B2 cobalt monosilicide by GGA-PBE -> volume 11 Å³/atom
Hg2GaAlS4 (I-4) by GGA-PBE -> density of states within about 0.2 eV of the Fermi level 0.697 states/eV per atom
zinc silicon nitride (ZnSiN2) (R3m, #160) by PBE+D3 -> formation energy -0.5 eV/atom
ordered In0.5Al0.5P0.5As0.5 (Pmm2, #25) by WC -> calculated band gap 1.1 eV
MoWSSe3 (P3m1), +3% uniaxial strain along [0001], other dimensions held by GFN1-xTB (tight binding) (remark: doubtful: it relaxed to a cell whose proportions differ from the given one's by over 8%) -> electron effective mass 0.92 m_e
Ge2SiN4 (Cc), +0.75% biaxial strain in the (001) plane by PBE0@PBE -> calculated band gap 4.7 eV
In2GaYN4 (I-4) by GGA-PBEsol -> electron effective mass 0.22 m_e
BrKO3 (R3m, #160), -3% biaxial strain parallel to (0001) by GGA-PBE -> static dielectric constant 6 [lab value: unstrained BrKO3 (R3m): static permittivity 7.3 (298 K, at 2 MHz)]
cubic LaAlO3 (Pm-3m), +2.4% biaxial strain in the (001) plane, other dimensions held by GGA-PBE -> energy relative to the unstrained cell 17.07 meV/atom, mean in-plane stress, positive in tension 9.512 GPa
1H-AlCaSi, +1.5% biaxial strain parallel to (0001) by r²SCAN (remark: without LO-TO splitting) -> highest zone-center phonon 427 cm-1
MgZnBr4, sheet, on the lattice of MgCdBr4 by GGA-PBEsol -> calculated smallest direct gap 3.535 eV
Co2NiSn2S2 (C2/m), -2.25% biaxial strain in the (001) plane, other dimensions held by GGA-PBE -> density of states within about 0.2 eV of the Fermi level 0.680 states/eV per atom, spin polarisation near the Fermi level 2.87 %, largest spin moment on one atom 0.405 μB, energy relative to the unstrained cell 11.40 meV/atom, mean in-plane stress, positive in tension -4.988 GPa